First-principles data

rev-vdW-DF2 predicts that the reaction SiClCH3* → SiCH3* + Cl* on Si-terminated tetragonal MoSi2(112) (remark: not checked against measurements; the surface itself rearranges) has a reaction energy with each species adsorbed separately of -0.30 eV.